First-principles data

Crystal; Space group; Case; Functional; Result
Ca3IrZn2; Pnma; -; PBEsol; "density ρ 4.96 g/cm3; formation energy with respect to competing phases 17 meV atom⁻¹; density of states at the Fermi level 0.59 per eV per atom"
NaLiTe; Pnma; -; r2SCAN+rVV10; "density ρ 3.62 g/cm3; formation energy with respect to competing phases -25 meV atom⁻¹; energy of cohesion 2.92 eV per atom"
Ca4Zr4Ge7O24(CO4); P1; -; r2SCAN; "density ρ 4.33 g/cm3; formation energy with respect to competing phases 60 meV atom⁻¹; energy of cohesion 5.91 eV per atom"
VCr2C2; Cmcm; no spin; r2SCAN+rVV10; "density ρ 6.56 g/cm3; energy of cohesion 5.72 eV per atom; density of states at the Fermi level 0.69 per eV per atom"
cubic Ru2TaGd; Fm-3m; -; r2SCAN; "density ρ 12.85 g/cm3; formation energy with respect to competing phases 122 meV atom⁻¹; energy of cohesion 6.41 eV per atom; density of states at the Fermi level 0.21 per eV per atom"
tetragonal HgAg2GeTe4; I-42m; -; r2SCAN+rVV10; "density ρ 6.56 g/cm3; formation energy with respect to competing phases 12 meV atom⁻¹; energy of cohesion 2.73 eV per atom"
orthorhombic AgYBaSe3; Cmcm; -; r2SCAN+rVV10; "density ρ 5.91 g/cm3; formation energy with respect to competing phases -21 meV atom⁻¹; energy of cohesion 4.78 eV per atom"
orthorhombic CaGe; Cmcm; -; r2SCAN; "density ρ 3.80 g/cm3; formation energy with respect to competing phases -48 meV atom⁻¹; energy of cohesion 3.74 eV per atom; density of states at the Fermi level 0.34 per eV per atom"